clean m-HfO2(001), surface Hf atom (bonded to 5 O, and to Cl of the adsorbate; 1.2 Å below the adsorbate-free surface's top heavy atom; one of 2 alike) beside reacted AlCl3 (split into AlCl2 (on Hf and O) and Cl (on Hf)), 0.95 nm⁻² coverage by r2SCAN ΔSCF on r2SCAN+rVV10 geometries (remark: its lab check passed, but had no case like this; the surface is metastable, as it has a lower form; its calibration, in a metal, may not carry over; other products may be lower; less sure for a transition metal in a compound) -> binding energy E_b of the hafnium 4f7/2 level with respect to the vacuum level of the surface without adsorbates (calibrated to one measured line) 22.21 eV
hydroxylated α-Al2O3(0001), with 15.3 bridging OH per nm², Hf atom (in a molecule with no bond to the surface; bonded to O and 11 C) of intact adsorbed Hf(MeCp)2Me(OMe), coverage 0.73 per nm² by r2SCAN ΔSCF on r2SCAN+rVV10 geometries (remark: its lab check passed, but had no case like this; its calibration, in a metal, may not carry over; less sure for a transition metal in a compound) -> binding energy E_b of the hafnium 4f7/2 level with respect to the vacuum level of the surface without adsorbates (calibrated to one measured line) 20.21 eV
hydroxylated monoclinic ZrO2(-111), with 4.5 bridging OH per nm², Hf atom (in C6H16HfN2; bonded to 2 N, and to 4 O of the surface) of the adsorbed product of the step O-H* + O-Hf(NEtMe)3* → (O)2Hf(NEtMe)2* + HNEtMe (earlier: Hf(NEtMe)4 binds at O-H and loses NEtMe as HNEtMe), coverage 0.75 per nm² by HSE06 ΔSCF on r2SCAN+rVV10 geometries (remark: its lab check passed, but had no case like this; its calibration, in a metal, may not carry over; the product may have lower forms; less sure for a transition metal in a compound) -> binding energy E_b of the hafnium 4f7/2 level with respect to the vacuum level of the surface without adsorbates (calibrated to one measured line) 19.88 eV
θ-TaN(0001), with a full layer of NH in the places of the next N, Hf atom (in C6H18HfN3; bonded to 3 N, and to 3 N of the surface) of the adsorbed product of the step N-H* + Hf(NMe2)4 → N-Hf(NMe2)3* + HNMe2, 1.12 nm⁻² coverage by RPBE ΔSCF on r2SCAN+rVV10 geometries (remark: its lab check passed, but had no case like this; an idealized termination; the program warned about the relaxation's electronic state; the slab is probably too thin, so it may be 0.4 eV off; its calibration, in a metal, may not carry over; the product may have lower forms; less sure for a transition metal in a compound) -> Hf 4f7/2 core-level binding energy (CLBE, Fermi-level reference, aligned to one measured peak) 14.98 eV
α-cristobalite SiO2(101) surface with 2.4 OSi(CH3)3 and 2.4 OH groups per nm², Hf atom (in a molecule with no bond to the surface; bonded to 4 N) of intact adsorbed Hf(NEtMe)4, 0.61 nm⁻² coverage by PBEsol ΔSCF on r2SCAN+rVV10 geometries (remark: its lab check passed, but had no case like this; one of several forms of this termination; its calibration, in a metal, may not carry over; less sure for a transition metal in a compound) -> binding energy E_b of the hafnium 4f7/2 level with respect to the vacuum level of the surface without adsorbates (calibrated to one measured line) 19.23 eV